Crystal & Case & Functional & Remark & C$\bar{1}$3 Fermi-contact coupling constant of the atom with the highest spin density, charge state -1 [MHz] \\
\hline
Si vacancy near the interface of SiO$_{2}$ on the (11$\bar{2}$0) face of 4H-SiC & depth 0.7 Å on the 4H-SiC side of interface 2, 3C+1O coordination & HSE06 & one site in one model; the defect moves or rebonds away from this site; its rebonding leaves an atom further out short of a bond; this method missed its lab check & 104.2 \\